Simulation summary

When a neutral Hf vacancy (V$_\text{Hf}$) in hafnium diantimonide (P4/nmm) (supercell size: 24 atoms) is calculated with PBEsol, the density of states within about 0.4 eV of the Fermi energy is 0.444 states/eV per atom.